Computed values

Task: estimate the r2SCAN+U+rVV10 shifted to the HSE06 gap result for VRa2Br6 in P21/c, #14.
Answer: index of refraction at 589 nm along a principal axis tilted 22° from a 1.89, refractive index n_b at 589 nm 1.90 and 589 nm refractive index for polarization 55° off the c-axis 1.91

Task: estimate the r2SCAN shifted to the HSE06 gap + SOC result for LaCs3I6 in P42/m, #84.
Answer: n(E ⊥ c) at 589 nm 1.96 and RI at 589 nm (along c) 1.94

Q: What does r2SCAN+rVV10 shifted to the HSE06 gap give for KZn2Cl5 in P21/m?
A: The index of refraction at 589 nm along a principal axis tilted 41° from a is 1.63, the refractive index n_b at 589 nm is 1.64 and the 589 nm refractive index for polarization 38° off the c-axis is 1.67.

Q: What does r2SCAN shifted to the HSE06 gap give for B-Nb2O5 in C2/c?
A: The index of refraction at 589 nm along a principal axis tilted 52° from a is 2.28, the refractive index n_b at 589 nm is 2.38 and the 589 nm refractive index for polarization 37° off the c-axis is 2.49.
Experiment gives it a refractive index of 2.64 (B, at 632.8 nm).

Task: estimate the r2SCAN shifted to the HSE06 gap result for Al2Y6SiS14 in P3, #143.
Answer: n(E ⊥ c) at 589 nm 2.62 and RI at 589 nm (along c) 2.60

Q: What does r2SCAN shifted to the HSE06 gap give for Cu5Li2Si4O14 in P-1, #2?
A: The RI at 589 nm (vibration direction 31° from b) is 1.70, the RI at 589 nm (vibration direction 61° from b) is 1.85 and the index of refraction at 589 nm along a principal axis tilted 44° from a is 1.87.

Q: What does r2SCAN shifted to the HSE06 gap give for Zn3La3Ge2SbO14 in P321, #150?
A: The n(E ⊥ c) at 589 nm is 1.90 and the RI at 589 nm (along c) is 1.91.

Task: estimate the r2SCAN shifted to the HSE06 gap result for InK5O4 in Pmmn, #59.
Answer: n_a(589 nm) 1.73, refractive index n_b at 589 nm 1.74 and RI at 589 nm (along c) 1.71

Task: estimate the r2SCAN+rVV10 shifted to the HSE06 gap result for C15H20O3 in P-1, #2.
Answer: 589 nm refractive index for polarization 42° off the c-axis 1.61, RI at 589 nm (vibration direction 44° from b) 1.76 and index of refraction at 589 nm along a principal axis tilted 40° from a 1.80

Task: estimate the r2SCAN+U shifted to the HSE06 gap result for VTi2Ba3O9 in C2/m, #12.
Answer: 589 nm refractive index for polarization 43° off the c-axis 2.36, RI at 589 nm (vibration direction 10° from b) 2.36 and index of refraction at 589 nm along a principal axis tilted 43° from a 2.41

Q: What does r2SCAN+U+rVV10 shifted to the HSE06 gap give for WCs2Br4Cl2 in C2/m, #12?
A: The index of refraction at 589 nm along a principal axis tilted 15° from a is 2.11, the RI at 589 nm (vibration direction 15° from b) is 2.17 and the RI at 589 nm (along c) is 2.27.

Task: estimate the r2SCAN+rVV10 shifted to the HSE06 gap result for GeSbSe in Pnna, #52.
Answer: n_a(589 nm) 4.17, refractive index n_b at 589 nm 4.05 and RI at 589 nm (along c) 4.67